First-principles data

formula	symmetry	system	functional	remark	result	observed
CaF2	Fm-3m	-	HSE06 hybrid DFT	-	onset of strong absorption (10 per μm) 10.17 eV; reflectance at 589 nm 3.054 %; refractive index at 589 nm 1.423; extinction coefficient at 589 nm 0.000; refractive index at 193 nm 1.487; extinction coefficient at 193 nm 0.000	refractive index 1.434 (average index)
Hf3Al2	-	thin film exposing the (100) face, roughly 11 Å in thickness, outermost Al sites occupied by Ga	HSE06 hybrid DFT	-	density of states within about 0.2 eV of the Fermi level 0.726 states/eV per atom	-
Pd2CuIn4	R-3m	(10-11) surface, 10.9 Å film	r2SCAN meta-GGA	-	mean distance to the nearest neighbour 2.653 Å; distance between the film's outermost nuclei 9.069 Å; shortest distance between two atoms 2.559 Å	-
CaRhSb2	R3m	(11-20) surface, d_slab = 6.4 Å	mBEEF	doubtful: it includes the strain energy of another functional's geometry	surface energy 0.76 J/m²	-
La3GeSe2	Immm	neutral interstitial La (La_i), 30-atom supercell	SOGGA	-	density of states within about 0.4 eV of the Fermi level 0.488 states/eV per atom	-
Zr5Se4	I4/m	(110) surface, d_slab = 14.6 Å	HSE06 hybrid DFT	-	density of states within about 0.2 eV of the Fermi level 0.415 states/eV per atom	-
ε-titanium monoxide	-	Ce dopant on a Ti site (Ce_Ti) (6-fold site), with 16.7% cerium	optB88-vdW	doubtful: the average over energy may be far from the value at the Fermi level itself, and can even change the other way	density of states within about 0.4 eV of the Fermi level 0.469 states/eV per atom	-
IrPdNi2Si2	P4mm	Ge dopant on a Si site (Ge_Si) (next to 1 Ir, 4 Ni and 4 Pd), 1 in every 8 substituted	HISS	-	density of states within about 0.4 eV of the Fermi level 0.250 states/eV per atom	-
Sc2CuGa2	P4/mbm	neutral Cu vacancy (V_Cu), 30-atom supercell	BEEF-vdW	-	density of states within about 0.4 eV of the Fermi level 0.675 states/eV per atom	-
Au5Cu3	Cmmm	Cd dopant on an Au site (Cd_Au) (site 1 of 3), 1 in every 20 substituted	r²SCAN+rVV10	-	substitution energy -0.33 eV	-
AgCuZn2	I-4m2	(100) surface, d_slab = 5.6 Å	SCAN+rVV10	-	computed band gap 0.00 eV	-
Au3Cu	I4/mmm	(100) surface, d_slab = 9.9 Å	GGA-PBEsol	-	surface energy 1.30 J/m²	-
Ta6Al7	R-3m	-	PET-OMat-S (machine-learned potential)	-	shear modulus (Hill average) 85.37 GPa; Young's modulus (Hill average) 216.0 GPa; elastic constant C11 280.9 GPa; elastic constant C12 90.71 GPa; elastic constant C13 86.51 GPa; elastic constant C33 291.6 GPa	-
Ta15W	Pm-3m	Zr dopant on a Ta site (Zr_Ta) (site 1 of 4), 1 in every 30 substituted	HSE06 hybrid DFT	-	density of states within about 0.4 eV of the Fermi level 1.059 states/eV per atom	-
HfSnO4	Pmn2_1	La dopant on a Hf site (La_Hf), 1 in every 4 substituted	HSE06 hybrid DFT	-	computed widest gap near the Fermi level 3.580 eV; computed gap between filled and empty levels 0.000 eV	-
CoPS (cobalt phosphosulfide)	Pmn2_1	(100) surface, d_slab = 13.4 Å	DFT-LDA	doubtful: it includes the strain energy of another functional's geometry	surface energy 1.90 J/m²	-
ScNbSi	I4/mmm	-	GGA-PBEsol	-	volume 17.9 Å³ per atom	-
Rh5GaS8	F222	neutral Ga antisite on the Rh site (Ga_Rh) (6-fold site), 28-atom supercell	SCAN+rVV10	-	density of states within about 0.4 eV of the Fermi level 0.398 states/eV per atom	-
V2Ta3Nb2C7	R3m	-	HSE06 hybrid DFT	-	formation energy -0.65 eV per atom	-
PbGe4O9 (lead tetragermanate)	C2	In dopant on a Ge site (In_Ge) (site 3 of 3), 1 in every 8 substituted	r2SCAN meta-GGA	-	net spin moment of the cell 1 μB; largest spin moment on one atom 0.146 μB	-
La2Y2Sn2O	I4/mmm	neutral Sn vacancy, 35-atom cell	r2SCAN meta-GGA	-	density of states within about 0.4 eV of the Fermi level 0.825 states/eV per atom	-
Zr5Si3	Fmmm	Ge dopant on a Si site (Ge_Si) (9-fold site), 1 in every 12 substituted	MS1	doubtful: it includes the strain energy of another functional's geometry	substitution energy -0.11 eV	-
ordered YSb2O4Br0.5Cl0.5	I4/mmm	-	GGA-PBEsol	-	computed band gap 0.55 eV	-
VAu8	I4/mmm	(110) surface, d_slab = 18.5 Å	r2SCAN meta-GGA	not the ground state	work function 4.89 eV	-
La4N2SSe2	C2/m	-	GGA-PBEsol	-	hole mass (harmonic mean over directions) 0.590 m_e; shear modulus (Hill average) 29.04 GPa; Young's modulus (Hill average) 75.18 GPa; Poisson's ratio (Hill average) 0.294; longitudinal speed of sound in a polycrystal 4.051 km/s	-
Ca2CrN3	P-1	(100) surface, d_slab = 9.4 Å	GGA-PBEsol	-	electron affinity 2.04 eV	-
LaAu4	I4/mmm	(001) surface, d_slab = 7.2 Å	TM	-	work function 3.75 eV	-
CuSbSe	Pnma	-	MACE-MPA-0 (machine-learned potential)	-	bulk modulus 48 GPa	-
Ta2W	P-3m1	(0001) surface, d_slab = 8.5 Å	GGA-PBEsol	-	surface energy 3.10 J/m²	-
TaWCr2	P4/mmm	-	MS-PBEl	-	density of states within about 0.4 eV of the Fermi level 0.621 states/eV per atom	-
SrCaLa2In4	R-3m	Ga substituting for In (14-fold site), 1 in 16	HSE06 hybrid DFT	-	substitution energy 0.13 eV	-
ordered CaZn2Ge0.5Si1.5	C222	As dopant on a Si site (As_Si) (5-fold site), 1 in every 9 substituted	r2SCAN meta-GGA	-	lattice constant a 5.965 Å; lattice constant b 5.947 Å; lattice constant c 10.41 Å; mean distance from the doped site to its 5 nearest neighbours 2.610 Å; change in volume per atom 1.096 %	-